Q: What does r2SCAN meta-GGA give for Ta3Co2Ni4 (I4/mmm)?
A: The max. atomic moment is 1.28 Bohr magnetons, the J$_{s}$ is 0.00 T, the magnitude of the spin polarisation P at the Fermi energy is 0.00 % and the energy by which FM order is favored over the best competing order is -51 meV per magnetic atom.

Task: estimate the r2SCAN+rVV10 result for Cs$_{4}$PtSn$_{9}$ (#129).
Answer: enthalpy of formation -0.3 eV atom⁻¹

Task: estimate the r2SCAN+rVV10 result for LiCdScS$_{3}$ (#166).
Answer: magnetic moment 0.0 Bohr magnetons per atom

Task: estimate the r2SCAN with independent particles and G0W0's gap, at long wavelengths result for TlGa$_{9}$(OH)$_{10}$F$_{20}$ (#2) (gap: G0W0, wavelength: 589, thickness: 500).
Answer: n(0) (IPA) 1.52 and zero-frequency birefringence at the independent-particle level 0.041

Q: What does r2SCAN meta-GGA give for inverse spinel Mg$_{2}$SnO$_{4}$ (#74)?
A: The enthalpy of formation is -2.5 eV atom⁻¹.

Task: estimate the HSE06 hybrid DFT result for Na$_{2}$Mo$_{6}$Se$_{3}$S$_{3}$ (#11).
Answer: calculated band-gap energy 0.0 eV

Q: What does HSE06 hybrid DFT give for TlAsS$_{3}$ (#71)?
A: The calculated lowest direct bandgap is 2.01 eV.

Q: What does r2SCAN meta-GGA give for Sc2SiO5 (P21/c)?
A: The bulk modulus B$_{0}$ is 125 GPa.